{"formula": "step in which adsorbed CH3C(CH2)(CH3)NH2 and adsorbed O react to give adsorbed CH3C(CH)(CH3)NH2 and adsorbed OH on Mo(110)", "xc": "r2SCAN+rVV10//rev-vdW-DF2", "remark": "not checked against measurements", "reaction energy for separately adsorbed reactants and products [eV]": 0.46}
{"formula": "the reaction CHCCHCCH* → CHCCHCC* + H* on Ru(0001)", "xc": "r2SCAN+rVV10//rev-vdW-DF2", "remark": "not checked against measurements", "reaction energy for separately adsorbed reactants and products [eV]": 0.02}